[rev-vdW-DF2] Ta(CH3O)4(NH)* → Ta(CH3O)3(NH)* + CH3O* on the N-terminated ε-TaN(10-11) surface (remark: the barrier may be too low, as DFT didn't follow the whole path): Ta-O distance in the transition state (breaking bond) = 2.65 Å, magnitude of the transition state's imaginary frequency (rigid slab) = 50 cm-1, net Bader charge on the adsorbate in the transition state = -0.92 e, zero-point correction to the forward barrier = -0.04 eV